## tetragonal Cu2PSe4 (I-42m, no. 121), S substituting for Se (SSe), 1 in 20
HSE06 results
remark: doubtful: it includes the strain energy of another functional's geometry
substitution energy E_sub: -0.18 eV

## rhombohedral BaB2PbO6 (R-3, no. 148), P substituting for O (PO), 1 in 24
HSE06 results
substitution energy E_sub: 5.46 eV

## hexagonal Nb3AsSe3 (P6_3/m, no. 176), Sb substituting for As (SbAs), 1 in 4
PBEsol results
substitution energy E_sub: 1.42 eV

## L12 MnPt3 (Pm-3m, no. 221), Ga substituting for Pt (GaPt), 1 in 24
r²SCAN-L results
remark: doubtful: it includes the strain energy of another functional's geometry
substitution energy E_sub: -1.02 eV

## trigonal tantalum diboride (P-3m1, no. 164), Y substituting for Ta (YTa), 1 in 18
HSE06 results
remark: doubtful: it includes the strain energy of another functional's geometry
substitution energy E_sub: -0.23 eV

## orthorhombic AgSbS (Pnma, no. 62), O substituting for S (OS), 1 in 8
MACE-MPA-0 (machine-learned potential) results
substitution energy E_sub: -0.77 eV

## TiWMo2Si8 (P4/mmm), Fe substituting for Mo, 1 in 8
PET-OMat-S (machine-learned potential) results
substitution energy E_sub: 1.12 eV

## AsP3, Te substituting for As (TeAs) in a sheet, 1 in 12
HSE06 results
substitution energy E_sub: 1.31 eV